{"formula": "vacant Ta site in amorphous Ta40W35Si25", "case": "site average", "xc": "PBEsol on r2SCAN geometries", "remark": "not checked against measurements; a learned potential made the glass; only 2 sites gave a value; sites were chosen for an easy hop of the host's atom", "barrier for a neighbouring Ta atom to hop in [eV]": 0.88}
{"formula": "vacant Ta site in amorphous Ta2N", "case": "site average", "xc": "PBEsol on r2SCAN geometries", "remark": "not checked against measurements; a learned potential made the glass; sites were chosen for an easy hop of the host's atom", "barrier for a neighbouring Ta atom to hop in [eV]": 0.69}